(0001) slab in vacuum with 3 cation layers cleaved from bulk wurtzite GaN (space group P6_3mc), 2×2 in-plane supercell, A = 35 Å², 3 OH⁻ added to the positive termination and an equal number of H⁺ to the negative one / LDA on r2SCAN+rVV10 geometries (remark: not checked against measurements; rough, as the bare film leaves this phase) / H2O adsorption energy per pair of charges placed on the faces, relative to the clean slab (negative if exothermic) -2.562 eV
the gas-phase dissociative ionization e⁻ + NiO → Ni + O⁺ + 2 e⁻ / ωB97M-V//ωB97X-D3(BJ) (remark: not checked against measurements; the double hybrid and the other functionals disagree) / 0 K thermochemical threshold energy 17.43 eV
reaction Ru(dmpd)2(g) + 3/2 (CH3)3CNH2(g) → Ru(s) + 37/4 C2H4(g) + 3/2 HCN(g), dmpd: 2,4-dimethylpentadienyl / ωB97M-V with measured sublimation enthalpies (remark: this method missed its lab check) / ΔH(298 K) of reaction 7.34 eV
interstitial O in amorphous In-Ga-Zn oxide (In:Ga:Zn = 2:1:2), Fermi level at the conduction band minimum, against ½O2 / HSE06 (relaxed in HSE06) (remark: a learned potential made the glass; not checked against measurements, and a related check on crystals missed) / std. dev. of formation energy over sites, q = 0 0.20 eV / std. dev. of formation energy over sites, q = -1 0.16 eV / std. dev. of formation energy over sites, q = -2 0.35 eV
near-interface N vacancy in Si2N2O/Si(001), 1.7 Å deep in the a-Si2N2O layer measured from interface 2, bonded to 3 Si / HISS (remark: one site in one model; shallow levels aren't counted; a nearby site is lower; a lower state of another sort isn't counted) / stable charge state q for E_F = E_V (Si) 1 e / charge state of lowest formation energy at the Si conduction band minimum -1 e
gas-phase dissociative electron attachment e⁻ + ZnEt2(thf) → ZnEt(thf)⁻ (as loosely held pieces) + C2H5, thf: tetrahydrofuran / ωB97M-V//ωB97X-D3(BJ) (remark: not checked against measurements) / 0 K thermochemical threshold energy 2.12 eV
amorphous InGaZnO4, Zn atom (bonded to 6 O; to 5 O without the defect; 3.12 Å from the defect) at an O vacancy holding one H (charge -1; as H on metal; the missing O was bonded to 1 In, 1 Ga and 2 Zn; nearest metals Zn at 1.9 Å, Zn at 2.1 Å, In at 2.7 Å, Ga at 2.7 Å and Zn at 3.1 Å) / LAK on r2SCAN geometries (remark: such values missed their lab check; a learned potential made the glass; metals trap two of the electrons, and in HSE06 such forms are almost never as stable as charge +1) / ⁶⁷Zn quadrupole coupling constant (C_Q) -11.8 MHz
m-hafnia, substitutional boron impurity at the hafnium site (BHf), charge -1, C1 symmetry, local vibrational mode: the 3rd highest of 3, mostly of atoms other than the defect's B / PBEsol at r2SCAN's lattice (remark: its lab check passed, but had no case like this) / harmonic vibrational wavenumber 947 cm^-1
α-aluminum oxide [#167], substitutional nitrogen impurity at the oxygen site (NO), q = -1 / r2SCAN / off-centre shift of nitrogen relative to the lattice site 0.03 Å
third transition state in the aqueous cleavage of the Si-O bond of Si(NH2)(OH)2-OSiH3 (a cluster model of silicon oxynitride) by acid hydrolysis with H3O⁺, 3 further explicit waters, etchant at 1 mol/L, associative path; at this point: H transfer / B3LYP-D4/C-PCM / distance between the central Si and the leaving O 1.874 Å / modulus of the imaginary frequency ω_i 494 cm^-1
polar orthorhombic ZrO2 (space group Pca2_1) with 6.25% of the cations replaced by La and 6.25% by Ta, (001) thin film under 0% epitaxial strain, equal biaxial, one Zr28La2Ta2O64 SQS supercell, single-domain, Cartesian 1 along the longest lattice vector of the polar cell, 3 along +P with fluorite as the zero of polarization / LDA (remark: not checked against measurements) / C11 376 GPa / C22 385 GPa / C33 357 GPa / C23 137 GPa / C13 127 GPa / C12 160 GPa
amorphous oxide of In and Ga in the atomic ratio 1:2, In atom (neighbours O at 2.08, 2.10, 2.13 and 2.20 Å; nearest metal Ga at 3.16 Å; 2.15 Å from the defect) at an O vacancy (charge +1; the missing O was bonded to 1 In and 2 Ga; nearest metals Ga at 1.7 Å, In at 2.1 Å, Ga at 2.5 Å, In at 3.1 Å and Ga at 3.6 Å) / HSE06 on r2SCAN geometries (remark: not checked against measurements; a learned potential made the glass; this method's Ga and In couplings were 30 to 70% too small in two measured radicals; the isotropic part lacks core polarization; this form is never the stable one in HSE06) / ¹¹⁵In hyperfine tensor average (A_xx + A_yy + A_zz)/3 1467 MHz / principal value of A(¹¹⁵In) with the smallest magnitude 1411 MHz / ¹¹⁵In hyperfine interaction along the principal axis of second-strongest coupling 1413 MHz / ¹¹⁵In hyperfine coupling tensor principal component (largest in magnitude) 1578 MHz